First-principles data

When Ag on Zn's site in ZnInGaO4 (R3m) (ordered model, charge +1, no free-carrier scattering, 1e20 defects/cm³) is calculated with HSE06 (partly with r²SCAN force constants) + T-matrix and Boltzmann transport (remark: the same calculation in r2SCAN missed its lab check on dopants that give free carriers; the defect's scattering is probably a little low; the real, disordered material conducts heat much less well), the mean phonon-defect scattering rate from the force-constant change alone (0.5 THz) is 0.045 ns⁻¹, the mean phonon-defect scattering rate from the force-constant change alone (1 THz) is 0.80 ns⁻¹, the mean phonon-defect scattering rate from the force-constant change alone (1.5 THz) is 5.7 ns⁻¹, the mean phonon-defect scattering rate from the force-constant change alone (2 THz) is 39 ns⁻¹, the mean phonon-defect scattering rate from the force-constant change alone (3 THz) is 66 ns⁻¹ and the mean phonon-defect scattering rate from the force-constant change alone (4 THz) is 56 ns⁻¹.